formula  system  method  remark  isotropic ¹³C hyperfine coupling constant [MHz]  dipolar ¹³C hyperfine coupling constant T (A∥ = a_iso + 2T) [MHz]  Voronoi spin population of the atom [electrons]  spin-up minus spin-down s occupation in the atom's PAW sphere [electrons]  p contribution to the site's PAW-sphere spin magnetisation [electrons]
diamond (C)  nearest-neighbor V_C–Mg_C pair, charge +1, spin 3/2, about C2h symmetry, nucleus: C with 4 C at 1.54 to 1.56 Å, 4.46 Å from the atom with the most spin, mean of 8 alike  HSE06  a state with opposed spins is lower; the ground state is unsure  5.40  0.89  0.018  0.003  0.011